DFT results

We ran LDA on zincblende Si0.5Ge0.5 (remark: doubtful: it includes the strain energy of another functional's geometry) and found that its alloy formation energy referenced to the Fd-3m phases of germanium and silicon is 12.04 meV atom⁻¹.